DFT results

crystal; symmetry; case; method; remark; result
α-molybdenum(VI) oxide; -; point defect Pᵢ; HSE06; -; "distance from the P atom to its nearest neighbour, O (charge +5) 1.52 Å; distance from the P atom to its nearest neighbour, O (charge +3) 1.56 Å; distance from the P atom to its nearest neighbour, O (charge +2) 1.55 Å; distance from the P atom to its nearest neighbour, O (charge +1) 1.55 Å; distance from the P atom to its nearest neighbour, O (charge 0) 1.54 Å"
MgZnO2; Pmc21; interstitial P, an ordered alloy; r2SCAN; this charge state isn't settled; "distance from the P atom to its nearest neighbour, O (charge +5) 1.53 Å; distance from the P atom to its nearest neighbour, O (charge +3) 1.58 Å; distance from the P atom to its nearest neighbour, O (charge +1) 1.58 Å; distance from the P atom to its nearest neighbour, O (charge 0) 1.58 Å; distance from the P atom to its nearest neighbour, O (charge -1) 1.71 Å"